Computed values

## CaGaH5 [P2_1]
DD-RSH-CAM results
computed minimum direct energy gap: 4.691 eV